## Si0.5Ge0.5(100) surface with OH bound to the Si atom and H to the Ge atom of each dimer, on alternating sides of the row, surface Ge atom (bonded to H, Si and Ge, and to Si of the adsorbate; 1.5 Å below the adsorbate-free surface's top heavy atom) beside reacted SiH2I2 (split into H2ISi (on Ge) and I (on Si)), θ = 0.82 nm⁻²
r²SCAN ΔSCF on r²SCAN+rVV10 geometries results
remark: its lab check passed, but had no case like this; one random arrangement of the alloy; a 3p hole stands in for the 3d one; other products may be lower
core-level Ge 3d5/2 binding energy (from the vacuum level of the adsorbate-free surface, calibrated to one measured line): 33.60 eV
core-level Ge 3d5/2 binding-energy shift (relative to the substrate's own line): 0.29 eV
initial-state part of the Ge 3d5/2 shift (relative to the substrate's own line): 0.10 eV
final-state (screening) part of the Ge 3d5/2 shift (relative to the substrate's own line): 0.19 eV

## hexagonal gallium nitride, complex of substitutional Mn on the Ga site and substitutional Sc on the Ga site, charge -1, spin 5/2, about Cs symmetry, nucleus: Ga with 4 N at 1.91 to 1.97 Å, 3.17 Å from the atom with the most spin
HSE06 results
remark: the isotropic part lacks core polarization
principal ⁶⁹Ga hyperfine value (smallest in size): 6.57 MHz
principal ⁶⁹Ga hyperfine value (middle in size): 7.34 MHz
principal ⁶⁹Ga hyperfine value (largest in size): 8.75 MHz

## Si(111), with one H on each top Si atom, Ta atom (bonded to 5 F and H) of intact adsorbed TaF5, coverage 0.87 per nm²
r²SCAN ΔSCF on r²SCAN+rVV10 geometries results
remark: not checked against measurements; less sure, as electrons probably drifted into a level that the hole pulls down; less sure for a transition metal in a compound
core-level Ta 4f7/2 binding-energy shift (relative to Ta bonded to 5 F in gaseous TaF5): -2.62 eV
final-state (screening) part of the Ta 4f7/2 shift (relative to Ta bonded to 5 F in gaseous TaF5): -1.91 eV

## SnSSe (S-Sn-Se upward) on HfSe2, AbC CaB stacked heterobilayer, stacking listed bottom to top, anions in uppercase, layers strained to a common in-plane lattice constant
rev-vdW-DF2 results
remark: not checked against measurements
electrostatic potential step (vacuum above minus below): 338.2 mV

## clean (001) face of HfO2 in the monoclinic phase, surface O atom (bonded to H and 2 Hf; level with the adsorbate-free surface's top heavy atom) beside reacted hexafluoroacetylacetone (enol) (split into C5HF6O2 (on Hf and O) and H (on O)), θ = 0.95 nm⁻²
HSE06 ΔSCF on r²SCAN+rVV10 geometries results
remark: its lab check passed, but had no case like this; the surface is metastable, as it has a lower form; other products may be lower
core-level O 1s binding energy (from the vacuum level of the adsorbate-free surface, calibrated to one measured line): 537.64 eV
core-level O 1s binding-energy shift (relative to the substrate's own line): 1.60 eV

## homogeneous gas-phase reaction in which Si(CH3)3(N(CH3)2) exchanges a ligand with GeH4 to yield SiH(CH3)2(N(CH3)2) and GeH3CH3
transition-state theory with Eckart tunneling on PBE0-D3(BJ)//ωB97X-D3(BJ) results
remark: not checked against measurements
log10 of the rate constant in cm³ molecule⁻¹ s⁻¹ (100 °C, high-pressure limit): -57.3
log10 of the rate constant in cm³ molecule⁻¹ s⁻¹ (200 °C, high-pressure limit): -48.2
log10 of the rate constant in cm³ molecule⁻¹ s⁻¹ (300 °C, high-pressure limit): -42.2
log10 of the rate constant in cm³ molecule⁻¹ s⁻¹ (400 °C, high-pressure limit): -38.0

## formation of the [TaO(C2H4NO2)2(OH)2]⁻ anion by H⁺ release from aqueous [TaO(C2H4NO2)2(OH)(H2O)], ligand, in any protonation state: glycinate
ωB97M-V/SMD//B3LYP-D4 with 12 explicit outer waters results
remark: this method missed its lab check; the method's mean absolute error on like measurements is 1.6 log units
pKa at 25 °C: 5.0
standard Gibbs energy of reaction at 25 °C: 28.3 kJ/mol

## amorphous In-Zn-O with In:Zn = 5:1, O atom (neighbours Zn at 1.94 Å (which has 4 O), In at 2.05 Å (5 O), In at 2.20 Å (6 O), In at 2.27 Å (6 O)), defect-free quenched configuration #7
r²SCAN results
remark: not checked against measurements; a learned potential made the glass
initial-state O 1s binding-energy shift (relative to its element's mean in the defect-free film): -0.06 eV

## α-Al2O3 (R-3c), Ca on Al's site next to N on O's site, in its lowest form at each charge
HSE06 results
remark: not checked against measurements
change in formation energy at a hydrostatic volume change of -1.5% (charge 0): 354 meV
change in formation energy at a hydrostatic volume change of +1.5% (charge 0): -353 meV
change in formation energy at -2% biaxial strain in the (001) plane (charge 0): 707 meV
change in formation energy at +2% biaxial strain in the (001) plane (charge 0): -732 meV
change in formation energy at -1% strain under uniaxial stress along [100] in the most favourable orientation (charge 0): 72 meV
change in formation energy at +1% strain under uniaxial stress along [100] in the most favourable orientation (charge 0): -202 meV

## (0001) surface of β-Si3N4 with 6.0 F/nm² and 6.0 NH/nm², C atom (in C4H10Al; bonded to 2 H, C and Al; one of 2 alike) of reacted AlEt3 (split into C4H10AlF (with F from the slab, on F) and C2H5 (on Si)), θ = 0.67 nm⁻²
HSE06 ΔSCF on r²SCAN+rVV10 geometries results
remark: not checked against measurements; other products may be lower
core-level C 1s binding-energy shift (relative to C bonded to 2 H, C and Al in gaseous AlEt3): -0.77 eV

## palladium diffusion along the Σ5 (210)[001] symmetric tilt grain boundary in fcc iridium
RPBE results
remark: the same calculation in r2SCAN missed its lab check
migration barrier of the pair of substitutional Pd and a vacancy on Ir sites (along [001]): 1.67 eV
migration barrier of the pair of substitutional Pd and a vacancy on Ir sites (along [1-20]): 1.82 eV
migration barrier of the Pd interstitial or interstitialcy (along [001]): 1.61 eV
migration barrier of the Pd interstitial or interstitialcy (along [1-20]): 2.04 eV

## In-Ga-Zn oxide (amorphous, 1:2:1 metal atomic ratio), Ga atom (with a share of the trapped electrons; neighbours O at 1.89, 1.97 and 2.02 Å; H at 2.05 Å; nearest metal Ga at 2.40 Å; 1.69 Å from the defect) at an O vacancy holding one H (charge -1; as H on metal; the missing O was bonded to 1 In and 2 Ga; nearest metals Ga at 1.7 Å, Ga at 2.1 Å, Ga at 2.5 Å, In at 3.2 Å and In at 3.4 Å)
HSE06 on r²SCAN geometries results
remark: such values missed their lab check; a learned potential made the glass; metals trap two of the electrons, and in HSE06 such forms are almost never as stable as charge +1; includes a lasting rearrangement of the glass
quadrupole coupling C_Q of ⁷¹Ga: -34.6 MHz
field-gradient asymmetry η: 0.27

## the reaction AlHF2* → AlHF* + F* on Al-terminated NiAl(100)
optB88-vdW//rev-vdW-DF2 results
remark: this method puts whole depositions too far uphill
reaction energy (each species adsorbed separately): -0.02 eV

## addition reaction WO2Cl2 + GeH4 → W(GeH3O)(OH)Cl2 in the gas phase
r²SCAN-D4//ωB97X-D3(BJ) results
remark: not checked against measurements; strong spin-orbit coupling is left out
reaction enthalpy at 298 K: 102.7 kJ/mol

## gaseous SnFI2, name: fluorodiiodotin
binary-encounter-Bethe (BEB) theory on G0W0 levels//ωB97X-D3(BJ) results
remark: not checked against measurements
electron-impact ionization rate coefficient (Maxwellian electrons, kT = 2 eV): 7.1e-16 m³/s
electron-impact ionization rate coefficient (Maxwellian electrons, kT = 3 eV): 5.3e-15 m³/s
electron-impact ionization rate coefficient (Maxwellian electrons, kT = 5 eV): 3e-14 m³/s
electron-impact ionization rate coefficient (Maxwellian electrons, kT = 10 eV): 1.3e-13 m³/s

## A-type lanthanum oxide, O interstitial, overall spin moment 1 μB when the defect charge is +1, 0 μB when it is 0
HISS results
remark: one charge is never the lowest (negative U); such values missed their lab check
vertical emission energy if radiative (electron capture at charge +1): 3.54 eV